Simulation summary

When iron (Fe) (Im-3m, #229) (pure shear stress on the (123) plane in the [-1-11] direction) is calculated with GGA-PBEsol (remark: not checked against measurements; functionals differ widely for this metal), the engineering shear strain at the peak stress is 18.7 %.
When boron nitride (BN) (P63/mmc, #194) (layered hexagonal polymorph, sheared along [2-1-10] on (0001) planes, other stresses relaxed) is calculated with optB88-vdW (remark: not checked against measurements), the engineering shear strain at the peak stress is 11.5 %.
When gallium phosphide (GaP) (F-43m, #216) (pure shear stress on the (111) plane in the [-1-12] direction) is calculated with GGA-PBEsol (remark: not checked against measurements), the engineering shear strain at the peak stress is 28 %.
We ran GGA-PBEsol on HfN (Fm-3m) (in shear on (110) along [1-10], other stresses relaxed) (remark: not checked against measurements; in r2SCAN an instability sets in before the peak) and found that its engineering shear strain at the peak stress is 16.3 %.